Simulation summary

HSE06 run on Ge•(Si₂Ge) dangling bond near the relaxed Si0.25Ge0.75(001)/SiO2 boundary, 1.4 Å deep in Si0.25Ge0.75, measured from interface 1 (remark: one site in one model; shallow levels aren't counted) finished: stable charge with the Fermi level at the VBM of Si0.25Ge0.75 = 0.00 e, stable charge with the Fermi level at the CBM of Si0.25Ge0.75 = -1 e